InGa7P5As3 in Cm | DFT (r2SCAN) | lattice parameter along the a axis: 25.92 Å | b: 3.948 Å | lattice constant c: 6.850 Å
TiSnTe$_{4}$ in I$\bar{4}$, $\mathrm{Al_{Sn}}$ defect, substituted fraction x = 1/5 | DFT (r2SCAN) | lattice parameter along the a axis: 6.242 Å | lattice constant c: 11.41 Å | avg. dopant–NN distance (4 neighbors): 2.639 Å | lattice volume change on a per-atom basis: -1.909 %
ScBi$_{2}$SbSe$_{6}$, $\mathrm{Cl_{Se}}$ defect (site 2 of 6) in a sheet, substituted fraction x = 1/24 | DFT (r2SCAN) | lattice parameter along the a axis: 4.043 Å | b: 7.140 Å | vertical height h between the lowest and highest atoms: 6.891 Å | avg. dopant–NN distance (6 neighbors): 3.122 Å | change in the in-plane area per atom: 0.688 %
Ga5AlN4P2 in R3, B substituting for Ga (next to 4 N), 1 in 10 | hybrid DFT (HSE06) | lattice parameter along the a axis: 5.804 Å | lattice constant c: 16.27 Å | avg. dopant–NN distance (4 neighbors): 1.730 Å | lattice volume change on a per-atom basis: -5.015 %
NbPd$_{9}$Ag$_{2}$ in P4/mmm, $\mathrm{Au_{Pd}}$ defect (site 1 of 4), substituted fraction x = 1/18 | DFT (r2SCAN) | lattice parameter along the a axis: 3.974 Å | lattice constant c: 11.81 Å | avg. dopant–NN distance (12 neighbors): 2.771 Å | lattice volume change on a per-atom basis: 0.771 %
Ca$_{3}$C$_{3}$Cl$_{2}$ in Cmcm, $\mathrm{B_{C}}$ defect (4-fold site), 16.7% B doping | DFT (r2SCAN) | lattice parameter along the a axis: 3.761 Å | b: 13.62 Å | lattice constant c: 11.70 Å | avg. dopant–NN distance (2 neighbors): 1.435 Å | lattice volume change on a per-atom basis: 1.284 %
BaAgSbSe$_{3}$ in P2$_{1}$/m, $\mathrm{Bi_{Sb}}$ defect, substituted fraction x = 1/4 | DFT (r2SCAN) | lattice parameter along the a axis: 8.705 Å | b: 4.296 Å | lattice constant c: 9.528 Å | avg. dopant–NN distance (6 neighbors): 2.958 Å | lattice volume change on a per-atom basis: 0.765 %
Cu3Au-type VIr$_{3}$ | DFT-PBEsol | lattice parameter along the a axis: 3.794 Å; vs measured: a = 3.812 Å (L1_2)